{"formula": "ZrO2/SiO2 on a (001)-oriented silicon substrate", "case": "O atom (bonded to 4 Zr at 2.10 to 2.25 Å; 5.0 Å into the amorphous ZrO2 from the SiO2/ZrO2 interface nearest the channel's upper face) in a stack", "xc": "HSE06 ΔSCF", "remark": "atoms' shifts narrowly missed their lab check; one small model of the interface; includes this model's interface dipole", "O 1s XPS chemical shift referenced to the mean line in the interior of the amorphous SiO2 above the channel [eV]": -1.24}
{"formula": "TaN(001)/m-HfO2(001)/TaN(001) stack", "case": "O atom (bonded to 2 Hf at 1.98 to 2.19 Å and 1 Ta at 2.09 Å; 3.0 Å from the defect's centre; 2.0 Å into the monoclinic HfO2(001) from the electrode's outer plane) at O on N's site (in the electrode's outer plane) in a stack", "xc": "r2SCAN ΔSCF", "remark": "atoms' shifts narrowly missed their lab check; one small model of the interface; the stack has a lower, rebuilt form; the shift's zero is unsure by a few tenths of an eV", "O 1s CLS vs. the average BE 3–5.5 Å from the metal in defect-free m-HfO2(001) [eV]": -0.23}
{"formula": "N2OSi2", "sg": "Cmc2_1, #36", "case": "O-site vacancy (VO), charge -2, atom: O with 2 Si at 1.63 to 1.67 Å, 3.6 Å from the defect", "xc": "r2SCAN ΔSCF", "remark": "such values missed their lab check", "EB(O 1s) − EB(O 1s, perfect crystal) [eV]": -2.02, "initial-state contribution to the O 1s core-level shift relative to the perfect crystal [eV]": -1.58, "ΔEB(O 1s) due to final-state effects (vs. the pristine host) [eV]": -0.44}
{"formula": "amorphous InGaZnO4 (cooled at 270 K/ps)", "case": "O atom (neighbours In at 2.03 Å (which has 5 O), In at 2.04 Å (5 O), In at 2.36 Å (6 O); 3.99 Å from the defect) at an O vacancy (charge 0; the missing O was bonded to 1 In, 1 Ga and 2 Zn; nearest metals In at 1.6 Å, Zn at 1.8 Å, Ga at 2.3 Å, Zn at 2.8 Å and Ga at 3.4 Å)", "xc": "LAK ΔSCF on r2SCAN geometries", "remark": "not checked against measurements; a learned potential made the glass", "O 1s chemical shift in binding energy, referenced to the average of all O sites in the defect-free film [eV]": -1.04}
{"formula": "bare Mo(110)", "case": "O atom (bonded to H and C, and to 2 Mo of the surface) of intact adsorbed hexafluoroacetylacetone (enol), coverage 0.89 per nm²", "xc": "RPBE ΔSCF on r2SCAN+rVV10 geometries", "remark": "not checked against measurements", "core-level O 1s binding-energy shift (relative to O bonded to H and C in gaseous Hhfac, after adding the adsorbate-free surface's work function) [eV]": -1.95}
{"formula": "HfSiO4", "sg": "I41/amd", "case": "F on O's site next to a vacancy of O, charge +1, atom: O with 1 Si at 1.65 Å and 2 Hf at 2.12 to 2.24 Å, 2.4 Å from the defect", "xc": "HSE06 ΔSCF on r2SCAN geometries", "remark": "such values missed their lab check", "EB(O 1s) − EB(O 1s, perfect crystal) [eV]": 0.45}
{"formula": "alpha-Al2O3", "case": "F–Mg defect pair (FO–MgAl), charge 0, atom: O with 3 Al at 1.81 to 1.94 Å and 1 Mg at 1.93 Å, 1.9 Å from the defect", "xc": "HSE06 ΔSCF on r2SCAN geometries", "remark": "such values missed their lab check", "EB(O 1s) − EB(O 1s, perfect crystal) [eV]": -0.50}
{"formula": "structurally distorted (100)-oriented cubic TaN with a bare surface", "case": "O atom (in C3H5O2; bonded to C, and to Ta of the surface; one of 2 alike) of reacted EtCOOH (split into C3H5O2 (on Ta) and H (on Ta)), coverage 0.65 per nm²", "xc": "RPBE ΔSCF on r2SCAN+rVV10 geometries", "remark": "not checked against measurements; the thin slab distorts; the surface is metastable, as it has a lower form; the slab is probably too thin, so it may be 0.4 eV off; other products may be lower", "core-level O 1s binding-energy shift (relative to O bonded to C in gaseous EtCOOH, after adding the adsorbate-free surface's work function) [eV]": -2.38}
{"formula": "amorphous indium gallium zinc oxide with an atomic ratio of In:Ga:Zn = 4:2:3", "case": "O atom (neighbours Zn at 2.02 Å (which has 4 O), In at 2.04 Å (5 O), Zn at 2.11 Å (5 O), In at 2.12 Å (6 O)), defect-free, quenched sample 1", "xc": "HSE06 ΔSCF on r2SCAN geometries", "remark": "not checked against measurements; a learned potential made the glass", "O 1s chemical shift in binding energy, referenced to the average of all O sites in the defect-free film [eV]": -0.69}
{"formula": "SiO2/Si0.75Ge0.25(001) stack with the Si0.75Ge0.25 coherently strained to silicon", "case": "O atom (bonded to 2 Si at 1.61 to 1.67 Å with an angle of 130°; 3.5 Å from the defect's centre; 1.3 Å into the amorphous SiO2 from the interface) at an O vacancy with added F (charge 0; spin moment 1 μB; 3.8 Å into the amorphous SiO2 from the interface) in a stack", "xc": "r2SCAN ΔSCF on HSE06 geometries", "remark": "atoms' shifts narrowly missed their lab check; one small model of the interface; the alloy is an ordered stand-in; the mean of any spin-split line", "O 1s binding energy shift with respect to the same atom without the defect [eV]": -0.27}
{"formula": "monoclinic ZrO2", "sg": "P21/c", "case": "N on O's site next to interstitial H, charge +2, on the O site with 3 Zr at 2.05 to 2.16 Å, atom: O with 1 N at 1.48 Å and 3 Zr at 2.23 to 2.28 Å, 1.5 Å from the defect", "xc": "r2SCAN ΔSCF", "remark": "such values missed their lab check", "O 1s core-level shift relative to the same site in the perfect crystal [eV]": 2.85, "O 1s BE shift referenced to the mean over O sites in the pristine host [eV]": 2.63, "initial-state term of ΔEB(O 1s) (defective minus perfect crystal, same site) [eV]": 2.63, "core-hole screening component of the oxygen 1s XPS chemical shift vs. the same crystallographic site in the defect-free crystal [eV]": 0.22}
{"formula": "α-cristobalite SiO2(101) surface with 4.9 single silanol groups per nm²", "case": "O atom (in C4H10AlO4; bonded to H and O) of the adsorbed product of the step O-AlMe(OiPr)* + O3 → O-AlMe(OCMe2-OOOH)* (earlier: AlMe2(OiPr) monomer binds at O-H and loses Me as CH4), coverage 0.61 per nm²", "xc": "HSE06 ΔSCF on r2SCAN+rVV10 geometries", "remark": "not checked against measurements; the product may have lower forms; less sure, as electrons probably drifted into a level that the hole pulls down", "ΔBE(O 1s) vs. O bonded to O in O3(g) [eV]": -2.46}
{"formula": "4H-SiC(11-20)/SiO2 interface structure", "case": "O atom (bonded to 2 Si at 1.61 Å with an angle of 144°; 4.6 Å from the defect's centre; 4.7 Å into the amorphous SiO2 from the interface) at an O vacancy (charge 0; 4.0 Å into the amorphous SiO2 from the interface) in a stack", "xc": "PBEsol ΔSCF on HSE06 geometries", "remark": "atoms' shifts narrowly missed their lab check; one small model of the interface", "O 1s binding energy shift with respect to the same atom without the defect [eV]": -0.02, "O 1s ΔBE, initial-state part (with defect minus without, same atom) [eV]": -0.01, "final-state term of ΔEB(O 1s) relative to the same atom in the defect-free model [eV]": -0.01}
{"formula": "amorphous indium gallium zinc oxide with an atomic ratio of In:Ga:Zn = 2:2:1", "case": "O atom (neighbours Ga at 1.86 Å (which has 4 O), Zn at 2.01 Å (4 O), In at 2.11 Å (6 O)), defect-free, quenched sample 2", "xc": "LAK ΔSCF on r2SCAN geometries", "remark": "not checked against measurements; a learned potential made the glass", "O 1s chemical shift in binding energy, referenced to the average of all O sites in the defect-free film [eV]": -0.31}
{"formula": "a-SiO2-coated a-InGaZnO4 (model structure 2)", "case": "O atom (bonded to 1 Ga at 1.96 Å, 2 Zn at 1.98 to 2.12 Å and 1 In at 2.09 Å; 2.9 Å from the defect's centre; 2.8 Å into the amorphous InGaZnO4 from the interface) at an O vacancy with added 2 F (charge 0; 2.0 Å into the amorphous InGaZnO4 from the interface) in a stack", "xc": "PBEsol ΔSCF on HSE06 geometries", "remark": "atoms' shifts narrowly missed their lab check; one small model of the interface", "O 1s binding energy shift with respect to the same atom without the defect [eV]": -0.39, "O 1s ΔBE, initial-state part (with defect minus without, same atom) [eV]": -0.35, "final-state term of ΔEB(O 1s) relative to the same atom in the defect-free model [eV]": -0.04}
{"formula": "h-BN", "sg": "P6_3/mmc, #194", "case": "O–vacancy defect pair (ON–VB), at the measured lattice, charge -2, atom: O with 2 B at 1.37 Å, part of the defect", "xc": "HSE06 ΔSCF on r2SCAN geometries", "remark": "such values missed their lab check", "ΔEB(O 1s) relative to O_N (q = +1) [eV]": -5.49}